First-principles data

According to SevenNet-l3i5 (machine-learned potential), B2 CoGa (Pm-3m) (+6.75% shear strain between [001] and [110]) (remark: without LO-TO splitting) has a highest zone-center phonon frequency of 292 cm⁻¹.
According to rev-vdW-DF2, trigonal TaWSe3Te (P3m1) (-1.5% (0001) biaxial strain) has a density of states within about 0.2 eV of the Fermi level of 0.672 states/eV per atom.
According to DFT (PBEsol), rhombohedral VFeO3 (R3) has a formation energy of -1.85 eV per atom.
According to DFT (PBEsol), cubic Cu6SnWSe8 (F-43m) has a bulk modulus of 55 GPa.
At the N12 level, orthorhombic Li4ZnCuAl2 (Cmmm) shows a volume of 14.6 Å³ per atom.
According to PET-OMat-S+D3(BJ) (machine-learned potential), CuPt-type In0.5Al0.5P (-3% (0001) biaxial strain) has an energy relative to the unstrained cell of 20.22 meV/atom and a mean in-plane stress, positive in tension of -4.964 GPa.
According to r2SCAN meta-GGA, tetragonal Cu2MgGeTe4 (I-42m) has a hole mass (harmonic mean over directions) of 0.159 m_e.
According to vdW-DF-C09, ScFBrI (R3m) has a bulk modulus of 42 GPa.